Task: estimate the DFT-r2SCAN result for an In atom (bonded to 6 O; to 5 O without the defect; 3.53 Å from the defect) at interstitial H (charge +1; as a hydroxyl; nearest metals Zn at 2.5 Å, Ga at 2.5 Å, In at 2.6 Å, In at 2.8 Å and In at 2.9 Å) in amorphous indium gallium zinc oxide with an atomic ratio of In:Ga:Zn = 3:1:2 (remark: such values missed their lab check, which had only other elements; a learned potential made the glass; the sign means little, as η is near 1).
Answer: ¹¹⁵In quadrupolar coupling constant C_Q -130 MHz and η<sub>Q</sub> 1

Q: What does ωB97M-V//r²SCAN+rVV10 with a CCSD(T) cluster correction give for the etch step (*Si)SiH2(OH) + HF(g) → *SiH + SiH2F(OH)(g) (HF breaking the last Si-Si back bond) on Si(111) with a full layer of H, one on each top Si atom (simulation cell with a 1.15 nm² cross-section parallel to the surface) (remark: not checked against measurements)?
A: The E<sub>ads</sub> before reaction (negative = bound) is -0.38 eV, the net reaction energy including product desorption, relative to the separated reactants is -1.29 eV, the energy change from the separated reactants to the products as adsorbed, desorption not included is -1.49 eV and the E<sub>des</sub> of the gaseous product is 0.21 eV.